First-principles data

crystal	symmetry	system	theory	remark	result
ZrHf₂Al₄C₆	R3̄m, #166	neutral interstitial hydrogen atom, 52-atom simulation cell	BLYP	-	DOS near EF (about ±0.4 eV) 0.095 states/eV per atom
TiZr₅N₆	P3̄m1, #164	neutral titanium antisite on the zirconium site (site 1 of 3), 36-atom simulation cell	DFT-LDA	-	DOS near EF (about ±0.4 eV) 0.357 states/eV per atom
Ga₅MoHf₂	I4/mmm, #139	-	SOGGA11	-	DOS near EF (about ±0.4 eV) 0.488 states/eV per atom
Sn₂Sc₆O	P3̄m1, #164	neutral interstitial hydrogen atom, 27-atom simulation cell	AM05	-	DOS near EF (about ±0.4 eV) 1.081 states/eV per atom
AlCo₈Nb₃	P3m1, #156	neutral missing niobium atom (next to 1 Al, 12 Co and 3 Nb), 36-atom simulation cell	r²SCAN	-	DOS near EF (about ±0.4 eV) 1.005 states/eV per atom; DOS spin polarization near EF -30.24 %; net spin magnetic moment per cell 38.95 Bohr magnetons; max. atomic spin moment ms 1.832 Bohr magnetons
T′-Ni₃La₄O₈	-	chlorine replacing nickel (site 2 of 2), substituted fraction x = 1/6	r²SCAN	-	DOS near EF (about ±0.4 eV) 0.199 states/eV per atom; DOS spin polarization near EF -45.32 %; net spin magnetic moment per cell 3.497 Bohr magnetons; max. atomic spin moment ms 1.446 Bohr magnetons
In₂AuTi	P4/mmm, #123	silver replacing indium, substituted fraction x = 1/16	HSE	-	DOS near EF (about ±0.4 eV) 0.475 states/eV per atom
TaHfVC₃	P3m1, #156	-	rSCAN	-	DOS near EF (about ±0.4 eV) 0.299 states/eV per atom
monoclinic TaTe₂	C2/m, #12	arsenic replacing tellurium (site 2 of 3), substituted fraction x = 1/18	optB88-vdW	doubtful: the cells may differ in a second way, such as a distortion that only some of them made, so their differences needn't come from the stated change	DOS near EF (about ±0.4 eV) 0.402 states/eV per atom
NbWIr3Co3	Amm2	Zn substituting for Co (site 2 of 2), 1 in 12	GGA-PBEsol	-	DOS near EF (about ±0.4 eV) 0.700 states/eV per atom; DOS spin polarization near EF -1.49 %; net spin magnetic moment per cell 2.113 Bohr magnetons; max. atomic spin moment ms 0.442 Bohr magnetons
Zr₃Se₂	I4/mmm, #139	carbon replacing selenium, x_C = 10%	GGA-PBEsol	-	DOS near EF (about ±0.4 eV) 0.639 states/eV per atom
NiPt₂Fe₆Mn	P4mm, #99	chromium replacing iron (next to 8 Fe and 4 Ni), x_Cr = 8.33%	r²SCAN	doubtful	DOS near EF (about ±0.4 eV) 0.766 states/eV per atom; DOS spin polarization near EF -26.98 %; net spin magnetic moment per cell 35.25 Bohr magnetons; max. atomic spin moment ms 3.079 Bohr magnetons
Mg₅Sr₂Si₃	P4mm, #99	neutral missing silicon atom (site 2 of 3), 30-atom simulation cell	TM	-	DOS near EF (about ±0.4 eV) 0.292 states/eV per atom
Mo₃NbTa₄	Pmmm, #47	neutral missing tantalum atom (next to 6 Mo, 2 Nb and 6 Ta), 32-atom simulation cell	HSE	-	DOS near EF (about ±0.4 eV) 0.759 states/eV per atom
CuAgO₂	P6₃/mmc, #194	zinc replacing copper, substituted fraction x = 1/8	WC	doubtful: the run may have ended in a false, metastable or unconverged electronic or spin state	DOS near EF (about ±0.4 eV) 0.785 states/eV per atom; DOS spin polarization near EF 0.41 %; net spin magnetic moment per cell 0.351 Bohr magnetons; max. atomic spin moment ms 0.052 Bohr magnetons
CrIrSc₂O₈	Cmmm, #65	neutral chromium antisite on the scandium site, 24-atom simulation cell	r2SCAN-L	doubtful	DOS near EF (about ±0.4 eV) 0.455 states/eV per atom; DOS spin polarization near EF 41.78 %; net spin magnetic moment per cell 5.021 Bohr magnetons; max. atomic spin moment ms 2.076 Bohr magnetons
Co₂HfB₂	I4/mmm, #139	carbon replacing boron, substituted fraction x = 1/10	GAM	-	DOS near EF (about ±0.4 eV) 0.490 states/eV per atom
CoVSrP₂	I4̄m2, #119	nickel replacing cobalt, substituted fraction x = 1/5	r2SCAN+rVV10	-	DOS near EF (about ±0.4 eV) 0.538 states/eV per atom; DOS spin polarization near EF -0.93 %; net spin magnetic moment per cell 10.35 Bohr magnetons; max. atomic spin moment ms 1.293 Bohr magnetons
MgIrNiGa	F-43m	-	HSE12	-	DOS near EF (about ±0.4 eV) 0.295 states/eV per atom
GaZn₄Au	P4/mmm, #123	germanium replacing gallium, substituted fraction x = 1/4	r²SCAN	-	DOS near EF (about ±0.4 eV) 0.234 states/eV per atom
WTiCN	P3, #143	-	GGA-PBEsol	-	DOS near EF (about ±0.4 eV) 0.345 states/eV per atom
Al₂Ta₃Zr₃C₄	P3m1, #156	neutral missing tantalum atom (site 1 of 3), 36-atom simulation cell	HSE	-	DOS near EF (about ±0.4 eV) 0.199 states/eV per atom
TaSn₂TiSe₈	P2/m, #10	-	DFT-LDA	-	DOS near EF (about ±0.4 eV) 0.384 states/eV per atom
Ga₆ScLa	P4/mmm, #123	neutral interstitial nitrogen atom, 32-atom simulation cell	HSE	-	DOS near EF (about ±0.4 eV) 0.363 states/eV per atom